Crystal & Symmetry & System & Functional & Result \\
\hline
Y2ScAg3 & P4/mmm & - & GGA-PBEsol & N(E) within ~0.2 eV of E$_{F}$ 0.704 states/eV per atom; isotropic shear modulus μ (Hill approximation) 32.34 GPa; Hill-averaged Young's modulus 85.55 GPa; second-order elastic constant C$_{11}$ 111.2 GPa; second-order elastic constant C$_{12}$ 62.12 GPa; second-order elastic constant C$_{13}$ 66.40 GPa \\
ZnCuYMg & F$\bar{4}$3m & on the lattice of MgScCuZn & HSE & N(E) within ~0.2 eV of E$_{F}$ 0.430 states/eV per atom; avg. Fermi velocity v$_{F}$ 5.976 10⁵ m/s \\
Al$_{2}$RuTi & P$\bar{6}$m2 & - & GGA-PBEsol & N(E) within ~0.2 eV of E$_{F}$ 0.620 states/eV per atom; avg. Fermi velocity v$_{F}$ 3.271 10⁵ m/s; isotropic shear modulus μ (Hill approximation) 85.98 GPa; Hill-averaged Young's modulus 215.9 GPa; second-order elastic constant C$_{11}$ 231.6 GPa; second-order elastic constant C$_{12}$ 97.39 GPa \\
MgScIrRh & F-43m & - & WC & N(E) within ~0.2 eV of E$_{F}$ 0.427 states/eV per atom; avg. Fermi velocity v$_{F}$ 7.438 10⁵ m/s \\